First-principles data

HISS predicts that CuPtRuTa (space group Pmmm) has a cell volume per atom of 14.2 Å3/atom.

rVV10 predicts that AcF2I (space group P-3m1) (uniaxially strained by -2.4% along [1-100]) has a softest optical mode frequency at q = 0 (negative if unstable) of 34.00 cm-1.

PBEsol predicts that KNaTe (space group F-43m) has an electron effective mass m* of 0.25 m₀.

N12 predicts that InMo3 (space group Pm-3n) has an electronic density of states near the Fermi level (within about 0.2 eV) of 0.550 states/eV per atom.

HSE12 predicts that Al2Ga3N4P (space group R3m) has a cell volume per atom of 12.4 Å3/atom.

HLE17 predicts that MgGaAlSeSTe2 (space group P1) (+1% biaxial strain in the (010) plane) has a theoretical band gap of 2.16 eV.

PBEsol predicts that Ba2CaCl6 (space group P-62m) has a softest optical mode frequency at q = 0 (negative if unstable) of 65.81 cm-1, a mean high-frequency relative permittivity of 3.528, a static refractive index n(0) averaged over directions of 1.878 and a birefringence n_∥ − n_⊥ relative to the optic axis of -0.034.

HSE06 gives LaS2Y (space group R3m) (remark: doubtful: it includes the strain energy of another functional's geometry) an E_form of -2.25 eV per atom.

LDA gives BCa3O3Sb (space group P6_3/mmc) a theoretical minimum vertical band gap of 2.355 eV.

PBEsol gives Ag2S2Se2SiZn (space group Fmm2) an E_form of -0.40 eV per atom.

r²SCAN predicts that ordered MgZnSn0.5Ge0.5O4 (space group C2/m) has an E_form of -2.13 eV per atom.

PBEsol predicts that Au3Cu (space group Pm-3m) (uniaxial [111] strain of -4.5%, laterally clamped) (remark: doubtful) has an electronic density of states near the Fermi level (within about 0.2 eV) of 0.275 states/eV per atom and a ⟨v_F⟩ of 8.900 10⁵ m/s.

r²SCAN+D4 gives ordered CdBr0.25Cl1.75 (space group Pm) a theoretical band gap of 3.76 eV.

SevenNet-l3i5+D3(BJ) (machine-learned potential) predicts that 3R-CCl2Lu2 (remark: without LO-TO splitting) has a highest optical phonon frequency at Γ of 448 cm-1.

PET-OMAD-S+D3(BJ) (machine-learned potential) predicts that ordered LiBa0.5Sr0.5Sb (space group P-3m1) has a G_H of 27.77 GPa, a polycrystalline Young's modulus (Hill) of 65.44 GPa, a C11 of 82.01 GPa, a C12 of 13.39 GPa, a C13 of 22.36 GPa and a C33 of 38.72 GPa.

PBEsol+U gives CoLu2MgO6 (space group R-3) (remark: doubtful: the run may have ended in a false, metastable or unconverged electronic or spin state) an electronic density of states near the Fermi level (within about 0.2 eV) of 0.305 states/eV per atom, a spin polarization near E_F of 87.21 % and a max. atomic spin moment m_s of 2.526 Bohr magnetons.